amorphous In-Ga-Zn oxide (In:Ga:Zn = 3:1:2), H atom (neighbours Ga at 1.77 Å (which has 4 O), In at 1.83 Å (4 O); nearest O at 2.29 and 2.48 Å) at interstitial H (charge -1; as H on metal; nearest metals Ga at 1.8 Å, In at 1.8 Å, Zn at 2.9 Å, In at 3.0 Å and In at 3.3 Å) | LAK on r²SCAN geometries (remark: such values missed their lab check, which had only other elements; a learned potential made the glass; usually not the lowest form at this charge) | nuclear quadrupole coupling constant C_Q of ²H: 0.056 MHz | η_Q: 0.49